Crystal & Symmetry & Case & Method & Remark & Result \\
\hline
[Sn(C3H4N2)(OH)(H2O)]+ in water & - & trigonal pyramidal, singlet, ligand bound by 1 ring N, protonated at ring N; ligand, in any protonation state: imidazole & B3LYP-D4/C-PCM with 12 explicit outer waters & - & average Sn–N(ring) bond length 2.282 Å; average Sn–OH bond length 2.104 Å; d_avg(Sn–OH₂) 2.246 Å; total number of HBs donated to the outer solvating waters 4; number of solute–outer water hydrogen bonds with the solute as acceptor 2 \\
clean (11-20)-oriented GaN surface & - & reaction H2O(g) → OH* + H* (dissociative adsorption; OH goes to the Ga atom and H to the N atom) at two bonded surface atoms (bare Ga and bare N), surface cell area 1.14 nm² & r²SCAN+rVV10 & - & O–Ga distance for the bond formed in the reaction, in the product 1.80 Å; H–N distance for the bond formed in the reaction, in the product 1.02 Å \\
non-crystalline In-Ga oxide of metal composition In:Ga = 1:1 & - & O atom (bonded to 1 In and 2 Ga; 2.54 Å from the defect) at an O vacancy holding one H (charge +1; as H on metal; the missing O was bonded to 1 In and 2 Ga; nearest metals Ga at 1.7 Å, In at 2.2 Å, Ga at 2.8 Å, In at 3.4 Å and Ga at 3.6 Å) & DFT (r2SCAN) & such values missed their lab check; a learned potential made the glass; includes a lasting rearrangement of the glass & NQCC C_Q for ¹⁷O 6.21 MHz; quadrupole asymmetry parameter η 0.28 \\
amorphous In-Zn oxide (In:Zn = 1:2) & - & Zn atom (with a share of the trapped electrons; neighbours O at 1.93, 1.98 and 2.01 Å; nearest metal In at 2.77 Å; 2.1 Å from the defect) at an O vacancy (charge 0; the missing O was bonded to 3 In and 1 Zn; nearest metals In at 1.2 Å, Zn at 2.1 Å, In at 2.3 Å, In at 3.1 Å and In at 3.2 Å) & LAK ΔSCF on r²SCAN geometries & not checked against measurements; a learned potential made the glass; the structure isn't a minimum in HSE06 & zinc 2p core-level binding energy minus its mean value in the film without defects -0.19 eV \\
unsaturated bond on a Ge atom bonded to three O atoms, close to the interface of GeO2 on Ge(001) & - & 3.7 Å into the amorphous GeO2 from interface 2, total charge 0, reaction: Ge-H + H2O → Ge-OH + H2 & RPBE & one path at one site in one model; the products have a lower arrangement; not checked against measurements & activation energy for the reverse reaction, E_a,r 1.68 eV; energy of the final state relative to the initial state 0.92 eV \\
h-BN & P63/mmc & interstitial K, in the growth that favours it most, with chemical potentials relative to the elements of 0 eV for K & r²SCAN+rVV10 with HSE06 band edges & a lower state may be missing; not converged with the cell's size; not checked against measurements & E_f(q = +1, E_F = E_VBM) -0.93 eV; defect formation energy E^f for a mid-gap Fermi level 1.83 eV \\
binding of neutral C4H6O6 to [TaO(OH)3(H2O)2] in water yielding [Ta(C4H4O6)(OH)3(H2O)] and 2 H2O & - & ligand, in any protonation state: L-tartrate & PBE0-D3(BJ)/SMD//B3LYP-D4 with 12 explicit outer waters & not checked against measurements, and ωB97M-V/SMD's mean absolute error on binding constants is 1.8 log units & base-10 logarithm of the equilibrium constant at 25 °C 7.8 \\
bare Ru(0001) & - & (diethylamino)trimethylsilane adsorbed, 1.01 nm² cell, gas at 10 Pa & transition-state theory on optB88-vdW//r²SCAN+rVV10 & not checked against measurements & log10 θ_mol,eq (fractional, non-reactive) at 250 °C -4.6 \\
the reaction cyclo[C(CH2CH3)(SiH)CHCHCHCH]* → (EtCp)* + SiH* on Ni/Si-terminated NiSi(010) (axes b < a < c) & - & - & rev-vdW-DF2 & not checked against measurements & ΔE_rxn (species adsorbed separately) -0.41 eV \\
covellite CuS & - & DFT-r2SCAN optimised crystal structure & r²SCAN + Boltzmann transport with a constant mean free path & this method missed its lab check; so anisotropic that a polycrystal's value can lie far from the mean & 295 K Hall concentration (unsigned, from the mean Hall coefficient) 1.30 ×10²² cm⁻³; μ_Hall/ℓ (T = 295 K, MFP ℓ in nm) 2.18 cm2/V·s \\
(100)-oriented Si0.5Ge0.5 in the 2×1 dimer reconstruction with one chemisorbed H at every dimer atom & - & surface Si atom (bonded to H, Si and Ge, and to O of the adsorbate; level with the adsorbate-free surface's top heavy atom) beside reacted Hf(OMe)4 (inserted into a surface Ge-Si bond), 0.82 nm⁻² coverage & r²SCAN+rVV10 & one random arrangement of the alloy; other products may be lower & bond distance R(Si–H) 1.49 Å; silicon–silicon bond length 2.35 Å; bond distance R(Si–Ge) 2.39 Å; length of the Si-O bond to the adsorbed species 1.72 Å \\
the gas-phase ligand exchange TiBr4 + AlI3 → TiBr3I + AlBrI2 & - & - & ωB97X-D3(BJ) & - & ΔS of reaction at 1 bar and 298 K 19.9 J/(mol K); ΔZPVE from reactants to products 0.0 kJ/mol \\
Ni substituting for one Cu atom at a depth of 3.6 Å in Cu(100) & - & - & RPBE on rescaled rev-vdW-DF2 geometries & the same calculation in rev-vdW-DF2 missed its lab check on pure metals & E_sub (Ni replacing Cu, vs. solid Cu and FM solid Ni) 0.00 eV; energy of the impurity at this site relative to the same kind of site 5.4 Å deep (negative means more stable here) 0.01 eV \\
freestanding (111)-oriented Hf0.5Zr0.5O2 thin film 2 cation layers thick, cut from the ferroelectric orthorhombic Pca2_1 phase & - & polarization along the c axis, alternating Hf/Zr layers, coverage of 4 H2O per 45 Å² on each surface & r²SCAN+rVV10 & not checked against measurements; includes the effect of the field from its faces' net charge & surface excess energy per unit area relative to the parent crystal and gaseous H2O at 0 K, averaged over both sides -0.272 J/m^2; ΔE vs. bulk m-phase (P21/c) and free H2O at 0 K -154.0 meV per cation \\
the aqueous cleavage of the Si-C bond of Si(OH)F2-CH2SiH3 (a cluster model of SiC or SiCO) by water & - & 3 further explicit waters, in pure water, associative path & ωB97M-V/C-PCM//B3LYP-D4 & this method missed its lab check; in ωB97M-V/SMD it lies below a neighboring minimum, so is no barrier from that side & G_rel of the 1st TS (forming Si–O bond, 25 °C, zero at separated reactants) 35.4 kJ/mol \\
a 6-atom Mo cluster on Ir(111) & - & lowest form found, unreacted with the surface & DFT (PBEsol) & the same calculation in r2SCAN+rVV10 missed its lab check & E_b/n relative to isolated adatoms (positive = attractive) 0.42 eV; energy required to detach a single atom from the cluster onto the bare surface as an isolated adatom 0.37 eV; per-atom energy with the bulk metal as zero 0.86 eV; average binding energy per atom of the supported cluster, free-atom reference (positive = bound) 6.26 eV; energy required to break up into separate 3- and 3-atom clusters on the surface 0.22 eV \\
the gas-phase dissociation InCl2(Me-amd)⁺ → InCl2 + Me-amd⁺ (rearranged) & - & Me-amd: N,N'-dimethylacetamidinato & ωB97M-V//ωB97X-D3(BJ) & not checked against measurements & fragmentation energy at 0 K 3.61 eV \\
LaAuAl3 & I4mm & DFT-r2SCAN optimised crystal structure & LAK + Boltzmann transport with a constant mean free path & the same calculation in r2SCAN missed its lab check & ordinary R_H at 295 K (H ∥ a, low-field limit, negative if electron-like) 3.60 ×10⁻¹⁰ m³/C; low-field ordinary Hall coefficient R_H at 295 K for B ∥ c 4.09 ×10⁻¹⁰ m³/C; low-field ordinary Hall constant at 295 K, averaged over field directions (positive if hole-like) 3.76 ×10⁻¹⁰ m³/C \\
low-density amorphous InGaZnO4 (5.24 g/cm³) & - & O atom (of a hydroxyl; neighbours Ga at 1.89 Å (which has 4 O), In at 2.31 Å (4 O); H at 0.975 Å; 0.97 Å from the defect) at interstitial H (charge -1; as a hydroxyl; nearest metals Ga at 2.5 Å, In at 2.8 Å, Zn at 3.1 Å, Ga at 3.2 Å and Zn at 5.4 Å) & LAK ΔSCF on r²SCAN geometries & a learned potential made the glass; it may ionize in a larger cell; metals trap two of the electrons, and in HSE06 such forms are almost never as stable as charge +1; includes a lasting rearrangement of the glass; without the cell's charged background, about 0.2 eV higher per unit of positive charge & oxygen 1s core-level binding energy minus its mean value in the film without defects 1.83 eV \\
wurtzite AlN & P63mc & vacancy of N, in its lowest form at each charge & DD-r²SCAN & not checked against measurements & lowest principal value of the defect elastic dipole, q = +1, Fermi energy at the valence-band maximum (expansion positive) -3.7 eV; middle eigenvalue of the elastic dipole tensor, charge state +1, E_F at the valence band maximum (positive for lattice expansion) -3.7 eV; maximum eigenvalue of the elastic dipole tensor P_ij for q = +1 and E_F = E_VBM (positive = expansive) 4.8 eV \\
O-vacancy defect near the Hf0.5Zr0.5O2(100) (orthorhombic)/SiO2 (amorphous) interface & - & 0.3 Å into the orthorhombic Hf0.5Zr0.5O2 from interface 1, total charge 0, reaction: the O vacancy + H2 → 2 H on its cations & RPBE & one path at one site in one model; the bonds that change differ from those named; not checked against measurements & E_TS relative to neutral site + H2(g) 1.94 eV; relative energy of the final state (zero: separated neutral site and H2 gas molecule) 0.28 eV \\
SrTiO3 (perovskite, 4 f.u.) with 1 La-for-Sr and 1 Na-for-Sr substitutions & - & most stable configuration found, fully relaxed, P1 symmetry, pseudocubic a ≤ b ≤ c & PBEsol on r²SCAN+rVV10 geometries & not checked against measurements; its symmetry isn't settled & mean O Born charge Z* parallel to a -3.24 e; average O Born charge Z* parallel to b -3.23 e; average dynamical effective charge of oxygen in the c direction -3.21 e \\
Si(110):H with a single H on every topmost Si atom & - & C atom (in C2H5O2; bonded to 3 H and C) of reacted acetic acid (turned into C2H5O2 (with H from the slab, on Si)), 0.80 nm⁻² coverage & r²SCAN ΔSCF on r²SCAN+rVV10 geometries & other products may be lower & C 1s XPS binding energy referred to the vacuum level of the surface before adsorption and calibrated to a single measured peak 289.80 eV \\
Al3Sc & Pm-3m & Mn migration by the vacancy mechanism, on Al's site, paired with a vacancy of Al, rich limits set by the pure elements or spontaneous vacancies, ignoring other compounds & PBEsol on r²SCAN geometries & the same calculation in r2SCAN missed its lab check; diffusion in real samples may be far faster & Q with thermal equilibrium vacancies (Al-rich limit) 2.97 eV; Q with thermal equilibrium vacancies (Sc-rich limit) 2.34 eV \\